| Compound | Space group | experimental value | Functional | Remark | Formation enthalpy [eV/atom] |
|---|---|---|---|---|---|
| SbTe5 | P2/m | - | HSE06 | - | 0.03 |
| Sc2YN3 | Pmmn | - | HSE06 | doubtful: it includes the strain energy of another functional's geometry | -2.00 |
| ordered ZnS0.25Se0.25Te0.5 | Pmm2 | - | PBEsol | - | -0.29 |
| ordered CaHg0.5Zn0.5Se2 | R3m | - | LDA | - | -1.06 |
| MgLa2GaN | P4/mmm | - | PBEsol | - | -0.76 |
| ZrNbN2 | Pmma | - | PBEsol | - | -1.56 |
| SrBi2S4 | R-3m | - | rVV10 | - | -1.01 |
| tetragonal rutile SnO2 | - | formation enthalpy -580.7 kJ/mol (tetragonal, 298 K) | r2SCAN | - | -1.87 |
| Na2LiRhH6 | P-3m1 | - | r2SCAN | - | -0.44 |
| MgSnN2 | I-42d | - | LDA | - | -0.62 |
| Cs2RbCl3 | P-3m1 | - | MACE-MPA-0 (machine-learned potential) | - | -2.06 |
| YPt5Te | P4/mmm | - | PET-OMat-S (machine-learned potential) | - | -0.63 |
| MgNiGa | I4mm | - | optB88-vdW | doubtful: it includes the strain energy of another functional's geometry | -0.24 |
| Au4SnSb | C2/m | - | OFR2 | - | 0.00 |
| ordered Hf0.5Zr0.5B2 | Pmmm | - | PBEsol | - | -1.09 |
| ScZnGa5 | P4/mmm | - | BEEF-vdW | - | -0.19 |
| CaIr2As2 | I4/mmm | - | AM05 | - | -0.54 |
| BiInS3 | Cmc21 | - | SCAN+rVV10 | - | -0.53 |
| RbKPdBr3Cl | Pm | - | HSE06 | - | -1.44 |
| AuHg2GaTe4 | I-42m | - | PBEsol | - | -0.16 |
| La2CuGaSb | P4/mmm | - | r2SCAN | - | -0.58 |
| In2BiSbSe4Te2 | Cm | - | r²SCAN+D3(BJ) | - | -0.46 |
| ordered Hf0.5Zr0.5Si2C3 | Cm | - | mBEEF | - | -0.19 |
| Cu4Al3 | Immm | - | PET-OMat-S (machine-learned potential) | - | -0.17 |